- α-cristobalite SiO<sub>2</sub>(101) surface with 4.9 single silanol groups per nm², band of the O-H stretch of weakly hydrogen-bonded OH bonded to Si (the lower in wavenumber of 2 such; one mode per cell) at the reacting site before the step O-MoCl4* + H2O → O-MoCl3(OH)* + HCl (earlier: MoCl5 binds at O-H and loses Cl as HCl), 1.6 nm² cell: GGA-PBEsol average length of the stretching bonds 0.985 angstrom
- Ru(0001) with O adatoms occupying 25% of the hcp hollow sites in a (2×2) array, reaction H2 → H* + H* (with one H going to the surface's O), 1.01 nm² cell: optB88-vdW//r²SCAN+rVV10 (remark: r2SCAN+rVV10 missed its lab check on barriers) activation barrier relative to the adsorbed state 1.21 eV, ΔE<sub>TS</sub> (vs. separated reactants) 0.75 eV